DFT results

Compound & System & Functional & Remark & Result \\
\hline
FSG (SiOF) with 7 at.% F (modeled as Si$_{36}$F$_8$O$_{68}$) & one NO molecule & rev-vdW-DF2 on r2SCAN+rVV10 geometries & not checked against measurements; the glass is a bond-switching model; the search can miss sites where the gas takes an electron or reacts; in some cells a lower path may be missing & median permeation barrier over 5 cells (highest point on the lowest-barrier path through the glass, relative to the free gas) 0.42 eV; median migration energy E$_m$ of 5 model cells (deepest site to the peak of the lowest-barrier path across the glass) 0.69 eV \\
Si$_{42}$C$_{10}$O$_{64}$ model of amorphous silicon oxycarbide containing 9 at.% carbon and no hydrogen & one Kr atom, at one cell's bottleneck, in a ring of 9 Si and 9 O atoms, centred 2.46 Å from the nearest atom of the undisturbed glass, closest contact Kr to O 2.66 Å & rev-vdW-DF2 on r2SCAN+rVV10 geometries & not checked against measurements; the glass is a bond-switching model & permeation barrier (highest point on the lowest-barrier path through the glass, relative to the free gas) 1.03 eV; migration barrier from the lowest-energy site to the highest saddle point on the most favorable path through the glass 1.36 eV \\
vitreous SiO$_2$ & one He atom, at one cell's bottleneck, in a ring of 6 Si and 6 O atoms, centred 2.31 Å from the nearest atom of the undisturbed glass, closest contact He to O 2.47 Å & r2SCAN on r2SCAN+rVV10 geometries & not checked against measurements; a learned potential made the glass & permeation barrier (highest point on the lowest-barrier path through the glass, relative to the free gas) 0.19 eV; migration barrier from the lowest-energy site to the highest saddle point on the most favorable path through the glass 0.20 eV \\
vitreous Nb$_2$O$_5$ & one H2 molecule, at one cell's bottleneck, in a ring of 6 Nb and 6 O atoms, centred 1.95 Å from the nearest atom of the undisturbed glass, closest contact H to O 1.93 Å & rev-vdW-DF2 on r2SCAN+rVV10 geometries & not checked against measurements; a learned potential made the glass & permeation barrier (highest point on the lowest-barrier path through the glass, relative to the free gas) 0.77 eV; migration barrier from the lowest-energy site to the highest saddle point on the most favorable path through the glass 0.87 eV \\